Calculated properties

TiN(100) (clean surface), Hf atom (bonded to 10 C and 2 Cl) of intact adsorbed HfCp2Cl2, 0.86 nm⁻² coverage
functional: r2SCAN+rVV10
shortest bond length Hf-C: 2.44 Å
longest bond length Hf-C: 2.52 Å
shortest bond length Hf-Cl: 2.47 Å
longest bond length Hf-Cl: 2.48 Å
height above the adsorbate-free surface's top heavy atom: 4.2 Å